{"compound": "hexagonal silicon carbide (SiC)", "space_group": "P-6m2", "method": "HSE06@PBE", "theoretical band gap E_g [eV]": 1.56, "measured": "SiC (phase not stated): band gap 2.99 eV (indirect)"}
{"compound": "Cu2GaAlO4", "space_group": "P-3m1", "method": "r2SCAN+D3(BJ)-ATM", "volume [A^3/atom]": 10.3}
{"compound": "hexagonal Rb3B2Ta3O12", "space_group": "P-62m", "method": "HSEsol", "theoretical band gap E_g [eV]": 4.01}
{"compound": "D0c AlPt3", "system": "neutral vacant aluminum site, 32-atom cell", "method": "PBE", "density of electronic states g(E) within roughly 0.4 eV on either side of the Fermi level [states/eV per atom]": 0.646}
{"compound": "orthorhombic AlGaN2", "space_group": "Pmn21", "method": "LDA", "theoretical lowest direct bandgap [eV]": 2.746}
{"compound": "rhombohedral GaCu2Sr (11-20) surface", "space_group": "R-3m", "system": "4.2 Å film", "method": "r²SCAN", "remark": "doubtful: it includes the strain energy of another functional's geometry", "γ_surf [J/m2]": 1.00}
{"compound": "HfSSe", "space_group": "P3m1", "system": "neutral S vacancy, under +1.5% of biaxial strain in the (0001) plane, 27-atom cell, from the pure elements", "method": "SevenNet-0+D3(BJ) (machine-learned potential)", "ΔE_f [eV]": 3.30}
{"compound": "trigonal PtSnS4", "space_group": "P-3m1", "system": "antimony dopant on a platinum site, 1 in 4", "method": "rVV10", "remark": "doubtful", "total spin magnetic moment of the cell [μB]": 0.297, "highest spin moment of any atom [μB]": 0.025}
{"compound": "WMoTe4", "space_group": "Cm", "system": "sheet, 1 layer", "method": "HSE06", "theoretical lowest direct bandgap [eV]": 1.490}
{"compound": "hexagonal diamond Sn", "space_group": "P63/mmc", "system": "(10-10) surface, 11.9 Å film, hydrogen-capped", "method": "PBEsol", "slab thickness between the outermost non-H nuclei [angstrom]": 9.181, "smallest separation between two non-hydrogen atoms [angstrom]": 2.805}
{"compound": "hexagonal ZnKP", "space_group": "P63/mmc", "system": "indium dopant on a zinc site, under -1% of biaxial strain in the (0001) plane, 1 in 8", "method": "PET-OMat-S (machine-learned potential)", "ΔE_sub [eV]": 1.13}
{"compound": "hexagonal WSTe", "space_group": "P63mc", "system": "2D form, 3 layers", "method": "PBE+D3(BJ)", "remark": "doubtful", "WF [eV]": 3.08}
{"compound": "Hf2CSi", "space_group": "Imm2", "system": "(100) surface, 4.6 Å film", "method": "r²SCAN", "density of electronic states g(E) within roughly 0.2 eV on either side of the Fermi level [states/eV per atom]": 0.647}
{"compound": "Ir3Rh", "space_group": "I4/mmm", "system": "neutral Rh-on-Ir antisite (site 1 of 2), 32-atom cell", "method": "LDA", "density of electronic states g(E) within roughly 0.4 eV on either side of the Fermi level [states/eV per atom]": 1.032}
{"compound": "rhombohedral Al5BN6", "space_group": "R3", "system": "germanium dopant on a boron site, 1 in 4", "method": "r²SCAN", "total spin magnetic moment of the cell [μB]": 0.999, "highest spin moment of any atom [μB]": 0.245}
{"compound": "Ga2Al3As2Sb3", "space_group": "Cm", "system": "(010) surface, 8.5 Å film", "method": "PBE", "EA [eV]": 3.99}